- HfSiO4 in I41/amd, F on O's site next to a vacancy of O, charge -2, spin 1/2, about Cs symmetry, nucleus: Si with 2 O at 1.75 Å and 1 Hf at 2.51 Å, 2.51 Å from the atom with the most spin: DFT-HSE06 (remark: the isotropic part lacks core polarization) A_iso(²⁹Si) 78.2 MHz, anisotropic ²⁹Si hyperfine constant b (A∥ = a + 2b) -17.5 MHz
- Si, N–Bi defect pair (N_i–Bi_Si), charge +1, spin 1/2, about Cs symmetry, nucleus: Si with 1 N at 1.76 Å and 3 Si at 2.33 to 2.41 Å, 3.08 Å from the atom with the most spin: r2SCAN on HSE06 geometries (remark: sensitive to the k-mesh; the isotropic part lacks core polarization) A_iso(²⁹Si) -58.2 MHz, anisotropic ²⁹Si hyperfine constant b (A∥ = a + 2b) -3.36 MHz
- 3C-SiC in F-43m, Au on the Si site, 3C polytype, charge 0, spin 3/2, about Td symmetry, nucleus: Si with 4 C at 1.88 to 1.89 Å, 5.34 Å from the atom with the most spin, mean of 12 alike: r2SCAN on HSE06 geometries (remark: the isotropic part lacks core polarization) A_iso(²⁹Si) 0.81 MHz, anisotropic ²⁹Si hyperfine constant b (A∥ = a + 2b) -0.12 MHz
- beta-Si3N4 in P63/m, Mg on Si's site next to Si on N's site, charge 0, spin 1/2, on the N site with 3 Si at a mean 1.73 Å, about Cs symmetry, nucleus: Si with 3 N at 1.74 to 1.77 Å and 1 Mg at 2.45 Å, 3.11 Å from the atom with the most spin: DFT-HSE06 (remark: the isotropic part lacks core polarization) A_iso(²⁹Si) -546 MHz, anisotropic ²⁹Si hyperfine constant b (A∥ = a + 2b) -34.7 MHz
- sinoite (Si2N2O), N–C defect pair (N_O–C_N), charge +1, spin 1/2, about C1 symmetry, nucleus: Si with 4 N at 1.69 to 1.87 Å, 1.87 Å from the atom with the most spin: r2SCAN on HSE06 geometries (remark: the isotropic part lacks core polarization) A_iso(²⁹Si) 16.2 MHz, anisotropic ²⁹Si hyperfine constant b (A∥ = a + 2b) -0.69 MHz
- α-quartz SiO2 in P3221, Cd on the Si site, charge -1, spin 1/2, about C1 symmetry, nucleus: Si with 4 O at 1.57 to 1.64 Å, 4.13 Å from the atom with the most spin: DD-PBE0 on HSE06 geometries (remark: the isotropic part lacks core polarization) A_iso(²⁹Si) 0.19 MHz, anisotropic ²⁹Si hyperfine constant b (A∥ = a + 2b) -0.23 MHz
- monoclinic HfO2 in P21/c, S on O's site next to Si on Hf's site, charge -1, spin 1/2, on the O site with 4 Hf at a mean 2.20 Å, about C1 symmetry, nucleus: Si with 3 O at 1.66 to 1.70 Å and 1 S at 2.26 Å, part of the defect and with the most spin: DFT-HSE06 (remark: this charge is never the stable one; the isotropic part lacks core polarization) A_iso(²⁹Si) -1287 MHz, anisotropic ²⁹Si hyperfine constant b (A∥ = a + 2b) -38.7 MHz
- ZrSiO4 in I41/amd, F on the O site, charge 0, spin 1/2, about Cs symmetry, nucleus: Si with 4 O at 1.63 to 1.64 Å, 3.65 Å from the atom with the most spin: r2SCAN on HSE06 geometries (remark: this charge is never the stable one; the isotropic part lacks core polarization) A_iso(²⁹Si) -15.1 MHz, anisotropic ²⁹Si hyperfine constant b (A∥ = a + 2b) -0.50 MHz